ωB97X-D3(BJ) predicts that the gas-phase oxidative addition RuCl4 + N2H4 → Ru(NH2)2Cl4 has a nitrogen-nitrogen internuclear separation in the reacting bond of the second reactant of 1.42 Å, a Mayer bond order for the N-N bond of the second reactant that undergoes reaction of 1.08 and a q_Hirshfeld(N) at the reaction site in reactant 2 of -0.23 e.